compound, case, theory, remark, shortest S-Al distance [Å], "expansion normal to the boundary, relative to the clean one [Å]"
S substituting for Cu at the (211) twin boundary in θ-CuAl2, 1.36 solute atoms per nm², r2SCAN, may include another fault beside the boundary, 2.34, 0.13